Simulation summary

We ran HSE06 hybrid DFT on Ag5AlF8 (space group C2/m, #12) and found that its calculated smallest direct gap is 2.406 eV.

When BeHgP4Si2 (space group I-4, #82) is calculated with r2SCAN meta-GGA, the cell volume per atom is 19 Å3/atom.

When As4IKO6 (space group P6/mmm, #191) is calculated with r2SCAN0, the calculated smallest direct gap is 5.182 eV.

When InNaSe2 (space group I-42d, #122) is calculated with r2SCAN meta-GGA, the density is 4.041 g cm⁻³, the nearest-neighbor distance averaged over all atoms is 2.667 Å, the length of lattice vector a is 6.754 Å, the c is 10.66 Å and the mean separation ⟨d⟩ between indium and its 4 closest neighbors is 2.594 Å.

We ran HSE06 hybrid DFT on NTiV (space group P4/mmm, #123) (in the TiTaN lattice) and found that its average DOS within approximately ±0.2 eV of the Fermi level is 0.287 states/eV per atom and its Fermi-surface average of v_F is 3.285 10⁵ m/s.

When GaMgNi2 (space group P4/mmm, #123) is calculated with SOGGA, the bulk modulus K is 139 GPa.

When CsAgC2 (space group P4/mmm) is calculated with r2SCAN+SOC, the electron band mass is 0.49 mₑ.

When Ag2GeMgS4 (space group I-4, #82) is calculated with DFT (PBEsol), the harmonic average of the effective mass of holes over crystal directions is 0.579 mₑ, the G_VRH is 17.32 GPa, the Hill-averaged Young's modulus is 47.68 GPa, the elastic stiffness c11 is 78.88 GPa and the elastic stiffness c12 is 57.72 GPa.

We ran HSE06 hybrid DFT on W3Ta (space group R-3m) and found that its formation enthalpy is -0.1 eV atom⁻¹.

When BaCuLaSe3 (space group Cmcm, #63) is calculated with HSE06 hybrid DFT, the calculated band gap E_g is 2.0 eV.

We ran r2SCAN0 on CsBeP (space group P-6m2) and found that its calculated smallest direct gap is 2.800 eV.

When Ca3ZnO4 (space group I4/mmm) is calculated with MACE-MPA-0 (machine-learned potential), the cell volume per atom is 13 Å3/atom.

When Co4Ge2Ni3 (space group P-3m1, #164) is calculated with r2SCAN meta-GGA (remark: doubtful; without LO-TO splitting), the highest Γ-point phonon frequency is 273 cm^-1.

We ran r2SCAN+D3(BJ)-ATM on Sc2N (space group P63mc) (+1.2% biaxial strain in the (11-20) plane) and found that its calculated band gap E_g is 0.0 eV.

We ran HSE06+BSE on Sr2LaTaO6 (space group C2/m) (remark: doubtful) and found that its binding energy of the lowest zero-momentum exciton is 0.729 eV, its photon energy of the first optically allowed exciton resonance is 4.851 eV and its real part of the complex refractive index at 589 nm with excitonic effects is 2.135.

When HgMgSe2 (space group I-42d, #122) (-1% uniaxial deformation along [001]) is calculated with DFT-LDA (remark: without LO-TO splitting), the highest Γ-point phonon frequency is 303 cm^-1.

When Li4BrCl3 (space group Amm2) is calculated with DFT (PBEsol), the cell volume per atom is 22 Å3/atom.

We ran DFT-LDA on ZrSnSe4 (space group C2/m) (on the lattice of ZrTiSe4) and found that its average DOS within approximately ±0.2 eV of the Fermi level is 0.249 states/eV per atom.

When CrGa2S4 (space group P-3m1, #164) ((0001)-plane biaxial strain: +1.5%, cell clamped out of plane) is calculated with r2SCAN+rVV10, the total magnetic moment per atom is 0.6 μB per atom.

When KO2RbTl2 (space group Cm, #8) ((010) biaxial strain, ε = -1.6%) is calculated with DFT (PBEsol) (remark: without LO-TO splitting), the highest Γ-point phonon frequency is 362 cm^-1.

We ran HSE06 hybrid DFT on GaN2Sc (space group P2/m, #10) ((100) biaxial strain, ε = -1.2%) and found that its length of lattice vector a is 5.357 Å, its b is 3.054 Å, its c is 7.481 Å, its density is 5.809 g cm⁻³, its nearest-neighbor distance averaged over all atoms is 2.120 Å and its min. Ga–1NN distance is 2.088 Å.

We ran r2SCAN meta-GGA on LaSi3Ta (space group P63/mmc, #194) and found that its average DOS within approximately ±0.2 eV of the Fermi level is 0.422 states/eV per atom.

We ran DFT (PBEsol) on CPTa4 (space group C2/m, #12) and found that its θ_D from elastic constants is 375.5 K.

We ran r2SCAN-L on Co2FeTa2V (space group C2/m, #12) (remark: doubtful: it includes the strain energy of another functional's geometry) and found that its formation enthalpy is -0.2 eV atom⁻¹.